ZrSi in Cmmm, using the TiSi cell parameters by LDA -> transverse speed of sound in a polycrystal 3.930 km/s, elastic Debye temperature 547.0 K
BiTaS2Se2 in Cm by GGA-PBE -> density of states within about 0.2 eV of the Fermi level 0.270 states/eV per atom
ordered GaP0.5As0.5 in P3m1, ε_biax = -1% in the (10-10) plane by GGA-PBEsol (remark: without LO-TO splitting) -> highest zone-center phonon 359 cm⁻¹
CsTlTiF6 in P3m1 by GGA-PBEsol -> formation energy -3.02 eV per atom
CoFe3B4 in Pm, -3.6% biaxial strain in the (010) plane by MACE-MPA-0 (machine-learned potential) -> volume 7.5 Å³ per atom
ordered Hf0.5Ti0.5Si2 in Amm2, -1% axial strain in the [001] direction by GGA-PBE -> volume 15.4 Å³ per atom
ordered Zr0.5Ti0.5O2 in Pmn2_1 by GGA-PBEsol -> lattice constant a 3.894 Å, lattice constant b 6.239 Å, lattice constant c 9.273 Å, density 2.994 g/cm³, mean distance to the nearest neighbour 1.884 Å, shortest distance from O to its first shell of neighbours 1.790 Å; vs experiment: Zr0.5Ti0.5O2 (orthorhombic, Pbcn): density 5.15 g/cm³ (theoretical density from unit cell)
HfZr2C3 in P-3m1 by WC -> density of states within about 0.2 eV of the Fermi level 0.149 states/eV per atom